First-principles data

According to r²SCAN+rVV10, Ge3Br5F [Cm] has a ΔEf of -0.8 eV per atom. According to r²SCAN+U+rVV10, MnLaCsCl6 [P312] has a ΔEf of -2.2 eV per atom. At the r2SCAN meta-GGA level, Ta2Sn [I4/mmm] shows a ΔEf of 0.0 eV per atom. At the r²SCAN+rVV10 level, AlK6P3 [P21/m] shows a ΔEf of -0.5 eV per atom. According to r2SCAN meta-GGA, WSr4N4Cl2 [P21/m] has a ΔEf of -1.6 eV per atom. According to r2SCAN meta-GGA, Ca2Pt4CuGa3 [P-4m2] has a ΔEf of -0.9 eV per atom. According to r2SCAN meta-GGA, PtSc3C [Imma] has a ΔEf of -0.9 eV per atom. According to r2SCAN meta-GGA, Fe5ZrSi3 [P4/mmm] has a ΔEf of -0.4 eV per atom. At the r2SCAN meta-GGA level, Zn3Co2Zr2 [C2/m] shows a ΔEf of -0.2 eV per atom. According to r2SCAN meta-GGA, Ba2Ni2Cu [Immm] has a ΔEf of 0.1 eV per atom. According to r2SCAN meta-GGA, Ag9LaCa2 [R-3m] has a ΔEf of -0.2 eV per atom. According to r²SCAN+rVV10, BaSb2S4 [Cc] has a ΔEf of -0.9 eV per atom. At the r2SCAN meta-GGA level, AgBS4O14 [P21/c] shows a ΔEf of -1.3 eV per atom. According to r²SCAN+rVV10, SnKRbBr4 [I4mm] has a ΔEf of -1.4 eV per atom. According to r2SCAN meta-GGA, Pd6MgY [P4/mmm] has a ΔEf of -0.7 eV per atom. According to r2SCAN meta-GGA, Ga2PtMg8 [C2/m] has a ΔEf of -0.3 eV per atom. According to r²SCAN+rVV10, PbCs2IBrCl2 [I4mm] has a ΔEf of -1.7 eV per atom. According to r²SCAN+U, IrPuSrO6 [P-31c] has a ΔEf of -2.3 eV per atom. At the r²SCAN+U level, Pb3Fe2(PO4)4 [P21/c] shows a ΔEf of -2.2 eV per atom. At the r2SCAN meta-GGA level, CuNi4Ba2Si4 [C2/m] shows a ΔEf of -0.5 eV per atom. At the r2SCAN meta-GGA level, Ag6Mg6Sr [Immm] shows a ΔEf of -0.2 eV per atom. According to r2SCAN meta-GGA, Sc2CaBaF10 [I4/mmm] has a ΔEf of -4.3 eV per atom. According to r²SCAN+rVV10, Rb2PtTeSe [Imm2] has a ΔEf of -1.0 eV per atom. At the r²SCAN+U level, VNbMnO6 [Pca21] shows a ΔEf of -2.6 eV per atom.